Task: estimate the PBE+U result for a (100)-oriented surface of orthorhombic ordered Zr0.5Ti0.5O2 (Pmn2_1, no. 31) (slab thickness = 3.9 Å) (remark: doubtful: it includes the strain energy of another functional's geometry).
Answer: γ_surf 0.46 J m⁻²

Q: What does DFT (PBEsol) give for a (100)-oriented surface of perovskite barium zirconium trisulfide (Pnma, no. 62) (slab thickness = 3.5 Å)?
A: The γ_surf is 0.91 J m⁻².

Task: estimate the PET-OMAD-S (machine-learned potential) result for a (110)-oriented surface of cubic LiLu2Pt intermetallic (Fm-3m, no. 225) (slab thickness = 7.2 Å).
Answer: γ_surf 1.18 J m⁻²

Task: estimate the DFT (PBEsol) result for a (001)-oriented surface of face-centered cubic lanthanum metal (slab thickness = 5.1 Å).
Answer: γ_surf 0.86 J m⁻²

Task: estimate the PET-MAD-S 1.6 (machine-learned potential) result for the (110) surface of MgZnHF3 (Cmcm) (13.5 Å film).
Answer: γ_surf 0.70 J m⁻²

Task: estimate the DFT (PBEsol) result for a (100)-oriented surface of tetragonal ZrGeSb (P4/nmm, no. 129) (slab thickness = 5.7 Å).
Answer: γ_surf 1.59 J m⁻²

Q: What does SevenNet-0 (machine-learned potential) give for the (11-20) surface of alpha-GeTe (R3m) (12.7 Å film)?
A: The γ_surf is 0.28 J m⁻².

Q: What does DFT-LDA give for the (111) surface of Ag3Pt (Pm-3m) (9.3 Å film)?
A: The γ_surf is 1.51 J m⁻².